Q: What does DFT (r2SCAN) give for a Zn atom (neighbours O at 1.87, 2.10, 2.21 and 2.30 Å; H at 1.67 Å; nearest metal Zn at 2.62 Å; 1.67 Å from the defect) at interstitial H (charge -1; as H on metal; nearest metals Zn at 1.7 Å, Zn at 1.7 Å, Zn at 2.4 Å, Zn at 2.5 Å and Zn at 3.0 Å) in a-InGaZnO4 obtained at a quenching rate of 270 K ps⁻¹ (remark: such values missed their lab check; a learned potential made the glass; usually not the lowest form at this charge; the sign means little, as η is near 1)?
A: The ⁶⁷Zn quadrupolar coupling constant C_Q is -35.8 MHz and the η (EFG) is 0.97.